Task: estimate the DFT-PBEsol result for the band of the O-H stretch of weakly hydrogen-bonded OH bonded to Si (the highest in wavenumber of 3 such; one mode per cell) at the reacting site after the step Hf-O-H* + HfCl4 → Hf-O-HfCl3* + HCl (earlier: HfCl4 binds at O-H and loses Cl as HCl, then H2O replaces the grafted group's Cl with OH, releasing HCl (three times)) on α-cristobalite SiO2(101) with 4.9 single silanols per nm² (1.6 nm² cell) (remark: such values missed their lab check in r2SCAN+rVV10; the product may have lower forms).
Answer: harmonic wavenumber 3593 1/cm

Task: estimate the rev-vdW-DF2//r²SCAN+rVV10 result for the etch step PF3(g) → F (on 2 Hf) + PF2 (on 1 Hf and 1 O), with the surface's Hf-O parted (PF3 breaking its P-F bond) on clean m-HfO₂(001) (surface area of 1.06 nm² per cell) (remark: not checked against measurements; the surface is metastable, as it has a lower form).
Answer: energy of adsorption before the reaction step (negative if bound) -0.65 eV and reaction energy relative to the separated reactants -2.78 eV